DFT results

Formula	System	Theory	Remark	Result
non-crystalline In–Ga–Zn oxide with [In]:[Ga]:[Zn] = 2:1:2	O atom (bonded to 2 In and 1 Ga; 2.89 Å from the defect) at an O vacancy (charge +2; the missing O was bonded to 3 In; nearest metals In at 2.2 Å, In at 2.9 Å, In at 3.0 Å, Zn at 3.1 Å and Ga at 3.6 Å)	r²SCAN	not checked against measurements; a learned potential made the glass; without the cell's charged background, about 0.2 eV higher per unit of positive charge; with the core hole its sign may differ	O 1s XPS binding energy shift (initial-state approximation) referenced to the mean of all O sites in the defect-free film 0.41 eV; defect-induced initial-state shift in the O 1s binding energy of the same atom 0.22 eV
free-standing (001) slab of tetragonal (P42/nmc) Hf₀.₅Zr₀.₅O₂ with 6 cation layers	hkl relative to a 3.6 Å × 3.6 Å × 5.2 Å cell, alternating Hf and Zr cation planes, each surface covered with 2 HF per 26 Å² cell	HSE06 on r2SCAN+rVV10 geometries	not checked against measurements; it may have no barrier to the lower form; sensitive to the arrangement of H; only metastable; the k-mesh can miss a band edge	VBM depth below the mean vacuum level of the two faces 8.43 eV; electron affinity E_vac − E_C (avg. of both sides) 2.71 eV; theoretical E_g (counting any surface states) 5.7 eV
non-crystalline InGaZnO₄ formed by cooling at 3 kelvin per picosecond	O atom (bonded to 2 In and 1 Zn; 3.58 Å from the defect) at an O vacancy holding two H (charge 0; as two H on metals; the missing O was bonded to 2 In and 1 Zn; nearest metals In at 2.0 Å, In at 2.1 Å, Zn at 2.2 Å, Ga at 2.9 Å and Zn at 3.3 Å)	LAK on r2SCAN geometries	such values missed their lab check; a learned potential made the glass; the sign means little, as η is near 1	¹⁷O QCC (C_Q) 4.44 MHz
MoO₂Cl₂ adsorbed on monolayer MoS₂ (freestanding)	adsorbed as the whole molecule, 0.72 per square nanometre	rev-vdW-DF2//r2SCAN+rVV10	not checked against measurements	electronic adsorption energy ΔE_ads, exothermic negative -0.38 eV
amorphous Ta₂O₅ surface with an OH density of 4.7 nm⁻²	reaction [C5H7O2]* + Ru(tmm)(CO)3 → [C5H7O2]Ru(tmm)(CO)2* + CO (Ru(tmm)(CO)3 = tricarbonyl(trimethylenemethane)ruthenium) at a full inhibitor layer of acetylacetone (enol) (bound by Hacac + OH* → C5H7O2* + H2O; 3.1 per nm²), A = 1.27 nm², P = 10 Pa	transition-state theory on HSE06-D3(BJ)//r2SCAN+rVV10	not checked against measurements; an unconfirmed saddle; one patch of a glass that a learned potential made; the slab has a lower form; with estimated vibrations	log10(k/s⁻¹) from the adsorbed state at 250 °C -8.6
non-crystalline In–Ga–Zn oxide with [In]:[Ga]:[Zn] = 1:3:2	O atom (neighbours Ga at 1.87 Å (which has 5 O), Ga at 1.90 Å (4 O), Zn at 1.98 Å (4 O); 3.96 Å from the defect) at an O vacancy (charge +2; the missing O was bonded to 1 In, 1 Ga and 1 Zn; nearest metals In at 2.2 Å, Ga at 2.5 Å, Zn at 2.7 Å, Zn at 3.0 Å and Ga at 3.8 Å), 1 eV broadening, energies calibrated against the measured ZnO peak	LAK with a full core hole on r2SCAN geometries	such values missed their lab check; a learned potential made the glass; includes a lasting rearrangement of the glass	O K-edge onset energy (σ = 0.25 Mb) 532.28 eV; center of gravity of the O K-edge absorption from 528 to 548 eV 538.80 eV; energy of the 1st of 2 peaks in the oxygen K-edge X-ray absorption spectrum 534.4 eV; O K-edge absorption peak energy (2nd of 2 peaks) 541.7 eV
slab model of the monoclinic ZrO₂ (111) surface (P21/c, free-standing, 2 cation layers)	equilibrium in-plane lattice, per-area values based on the as-cut area, adsorbate-free	r2SCAN+rVV10	not checked against measurements; the film left that phase as it relaxed, and what it became depends on the search	surface excess energy per unit area relative to the parent crystal, averaged over both sides 1.044 J m⁻²; total energy relative to the bulk m-phase (P21/c) 804.7 meV per cation; absolute value of the vacuum-level discontinuity across the film 0.00 eV
dissociative attachment of a free electron to IrI(CO)₂ (gas phase, products Ir(CO)₂⁻ and I)	-	PBE0-D3(BJ)//ωB97X-D3(BJ)	not checked against measurements	thermochemical reaction threshold ΔE(0 K) 0.87 eV